hexagonal SiC (P6$_{3}$mc, no. 186), interstitial Li atom at the Si-type core of the Frank partial of vacancy character, 4H polytype, Burgers vector 1/4[0001], line along ⟨11-20⟩, fault plane (0001), lowest core structure found, one defect per 12.3 Å of line by r2SCAN (remark: this method missed its lab check in Si; the clean core has a lower form, which was corrected for) → defect–dislocation binding energy for q = +1, positive for attraction 1.43 eV